AlGa3Sb4 in Amm2 by DFT (r2SCAN) -> calculated band-gap energy 0.54 eV
SnCsClIBr in P4/mmm, superlattice with 2/2 periodicity by DFT-PBE -> hole conductivity effective mass (directional harmonic mean) 0.058 mₑ
Li6O2BrCl in P4/mmm, superlattice with 1/1 periodicity by DFT (LDA) -> calculated band-gap energy 4.44 eV
AlW2 in Fmmm by DFT-PBEsol -> V/N 15.3 Å³ per atom
NiFeB2 in Pmn21 by DFT-PBE -> mass per unit volume 7.140 g/cm^3, average nearest-neighbour interatomic distance 1.967 angstrom, cell parameter a 3.073 angstrom, cell length b 5.201 angstrom, c-axis length 3.963 angstrom, mean separation ⟨d⟩ between nickel and its 7 closest neighbors 2.167 angstrom
cobalt ditelluride, free-standing 2D crystal, bilayer, 180° twist, Te on top of Co by rev-vdW-DF2 -> calculated band-gap energy 0.00 eV
NbSSe, free-standing 2D crystal, bilayer, 180° twist, Se on top of S by DFT-PBE (remark: doubtful) -> vacuum work function 5.77 eV
MgCl2, sheet, two layers, turned 180°, Cl over Cl by r2SCAN+D4 -> calculated smallest valence-to-conduction band gap at the same k-point 6.805 eV